Calculated properties

| crystal | symmetry | case | functional | remark | result | experimental value |
|---|---|---|---|---|---|---|
| CdZnPbGeO6 | #146 | - | MACE-MPA-0 (machine-learned potential) | - | elastic stiffness c44 23.02 GPa; Poisson's ratio (Hill) 0.367; polycrystalline longitudinal elastic wave velocity vl 4.989 km/s; isotropic aggregate VS 2.284 km/s; elastic Debye temperature θD 331.8 K | - |
| Cs2Ni3ZrF12 | #166 | - | PET-OMat-S (machine-learned potential) | - | elastic stiffness c44 23.32 GPa; Poisson's ratio (Hill) 0.258; polycrystalline longitudinal elastic wave velocity vl 4.333 km/s; isotropic aggregate VS 2.476 km/s; elastic Debye temperature θD 318.0 K | - |
| α-Ti | - | - | spline MEAM (force field) | - | elastic stiffness c44 55.00 GPa; Poisson's ratio (Hill) 0.314; polycrystalline longitudinal elastic wave velocity vl 6.224 km/s; isotropic aggregate VS 3.241 km/s; elastic Debye temperature θD 416.6 K | C44 47 GPa (hexagonal, single crystal, 298 K), Poisson's ratio 0.32 (α hcp), longitudinal speed of sound 6130 m/s, or 6.13 km/s (293 K), transverse speed of sound 3.12 km/s, Debye temperature 415 K (α, A3) |
| rutile VO2 | #136 | - | CHGNet 0.3.0 (machine-learned potential) | doubtful: it relaxed to a cell whose proportions differ from the given one's by over 8% | elastic stiffness c44 58.36 GPa; Poisson's ratio (Hill) 0.366 | - |
| SbRuO3 | R3c | - | SevenNet-l3i5 (machine-learned potential) | - | elastic stiffness c44 58.00 GPa; Poisson's ratio (Hill) 0.383; polycrystalline longitudinal elastic wave velocity vl 5.126 km/s; isotropic aggregate VS 2.232 km/s; elastic Debye temperature θD 321.1 K | - |
| ordered HgS0.5Te0.5 | #156 | in the unit cell of Cd2STe | DFT-PBEsol | doubtful | elastic stiffness c44 6.75 GPa; Poisson's ratio (Hill) 0.426; polycrystalline longitudinal elastic wave velocity vl 2.833 km/s; isotropic aggregate VS 1.014 km/s; elastic Debye temperature θD 111.3 K | - |
| YLaAl2O6 | #164 | - | MACE-MPA-0 (machine-learned potential) | - | elastic stiffness c44 114.7 GPa; Poisson's ratio (Hill) 0.389; polycrystalline longitudinal elastic wave velocity vl 6.332 km/s; isotropic aggregate VS 2.699 km/s; elastic Debye temperature θD 387.5 K | - |
| Pd | Fm-3m | - | DFT-r2SCAN | - | elastic stiffness c44 62.74 GPa | C44 71.37 GPa (single crystal, 293 K, ultrasonic) |
| CrMnP2 | P-3m1 | - | PET-OMat-S (machine-learned potential) | - | elastic stiffness c44 196.1 GPa; Poisson's ratio (Hill) 0.262; polycrystalline longitudinal elastic wave velocity vl 6.899 km/s; isotropic aggregate VS 3.917 km/s; elastic Debye temperature θD 559.4 K | - |
| ordered In0.75Al0.25As | #156 | - | DFT-PBEsol | - | elastic stiffness c44 22.24 GPa | - |
| Ti3Nb2N5 | #166 | - | SevenNet-0 (machine-learned potential) | - | elastic stiffness c44 164.5 GPa; Poisson's ratio (Hill) 0.340; polycrystalline longitudinal elastic wave velocity vl 7.797 km/s; isotropic aggregate VS 3.839 km/s; elastic Debye temperature θD 592.4 K | - |
| Ta4NBr | #99 | - | MACE-MPA-0 (machine-learned potential) | - | elastic stiffness c44 7.35 GPa; Poisson's ratio (Hill) 0.368 | - |